Calculated properties

Calculations on a suspended (110)-oriented film, 1.05 nm in thickness, of Al1 Ru1 [Pm-3m] (5 atomic layers thick, top surface covered by an ordered nitrogen overlayer at 7.9 atoms nm⁻², T = 300 K, current ∥ [1-10]) with r²SCAN (remark: not checked against measurements; magnetic here, unlike the bulk, perhaps spuriously; functionals differ widely on its moments) yield a width-normalized ballistic conductance of 7.26 G₀/nm, an area-normalized ballistic conductance of 0.533 ×10¹⁵ S/m², a ratio of ballistic conductance per cross-sectional area to that of the bulk of 0.392, a bulk-normalized conductivity (CRTA, same τ as bulk) of 0.214, a majority-spin fraction of the ballistic conductance of 44 % and a ballistic conductance relative to the clean film along the same crystal direction of 0.582.

With r²SCAN, we obtain for a suspended (111)-oriented film, 1.23 nm in thickness, of Co1 Si2 [Fm-3m] (conduction along [10-1] at 300 K, slab of 12 atomic layers cleaved to leave Si 0.77 Å above the underlying Co plane on each face, ordered array of 8.2 Cl adatoms per nm² on the upper face) (remark: not checked against measurements) a width-normalized ballistic conductance of 11.0 G₀/nm, an area-normalized ballistic conductance of 0.692 ×10¹⁵ S/m², a ratio of ballistic conductance per cross-sectional area to that of the bulk of 0.867, a bulk-normalized conductivity (CRTA, same τ as bulk) of 0.664 and a ballistic conductance relative to the clean film along the same crystal direction of 0.809.

Calculations on a suspended (100)-oriented film, 1.1 nm in thickness, of Mo [Im-3m] (conduction along [011] at 300 K, 7 atomic planes thick) with PBEsol on rescaled r2SCAN geometries (remark: not checked against measurements; functionals differ widely on its moments) yield a width-normalized ballistic conductance of 15.8 G₀/nm, an area-normalized ballistic conductance of 1.12 ×10¹⁵ S/m², a ratio of ballistic conductance per cross-sectional area to that of the bulk of 0.905 and a bulk-normalized conductivity (CRTA, same τ as bulk) of 0.460.

Calculations on a free-standing 1.36 nm thick (110) film of Ir [Fm-3m] (10 atomic layers, 300 K, current along [1-10]) with RPBE on rescaled r2SCAN geometries (remark: not checked against measurements) yield a width-normalized ballistic conductance of 26.6 G₀/nm, an area-normalized ballistic conductance of 1.50 ×10¹⁵ S/m², a ratio of ballistic conductance per cross-sectional area to that of the bulk of 0.752 and a bulk-normalized conductivity (CRTA, same τ as bulk) of 0.516.

Calculations on a free-standing 3.1 nm thick (111) film of Cu [Fm-3m] (15 atomic layers, with 9 F atoms/nm² adsorbed in an ordered layer on the top face, 300 K, current along [1-21]) with PBEsol on rescaled r2SCAN geometries (remark: not checked against measurements) yield a width-normalized ballistic conductance of 39.9 G₀/nm, an area-normalized ballistic conductance of 1.00 ×10¹⁵ S/m², a ratio of ballistic conductance per cross-sectional area to that of the bulk of 0.882, a bulk-normalized conductivity (CRTA, same τ as bulk) of 0.753 and a ballistic conductance relative to the clean film along the same crystal direction of 0.915.

Calculations on a suspended (111)-oriented film, 0.66 nm in thickness, of Rh [Fm-3m] (3 atomic layers thick, top surface covered by an ordered nitrogen overlayer at 8 atoms nm⁻², T = 300 K, current ∥ [1-21]) with r²SCAN (remark: not checked against measurements; magnetic here, unlike the bulk, perhaps spuriously; functionals differ widely on its moments; the adsorbed layer is unstable against desorbing as molecules) yield a ballistic conductance per width G/W at -0.2 eV relative to the Fermi level of 12.5 G₀/nm, a ballistic conductance per width G/W at -0.1 eV relative to the Fermi level of 12.2 G₀/nm, a ballistic conductance per width G/W at +0.1 eV relative to the Fermi level of 11.4 G₀/nm and a ballistic conductance per width G/W at +0.2 eV relative to the Fermi level of 11.7 G₀/nm.

With PBEsol on rescaled r2SCAN geometries, we obtain for a suspended (0001)-oriented film, 0.8 nm in thickness, of Mo1 P1 [P-6m2] (5 atomic layers, Mo-terminated on both sides, ordered N adlayer of 5.5 atoms/nm² on the top surface, T = 300 K, transport along [11-20]) (remark: not checked against measurements) a width-normalized ballistic conductance of 4.37 G₀/nm, an area-normalized ballistic conductance of 0.429 ×10¹⁵ S/m², a ratio of ballistic conductance per cross-sectional area to that of the bulk of 0.683 and a bulk-normalized conductivity (CRTA, same τ as bulk) of 0.251.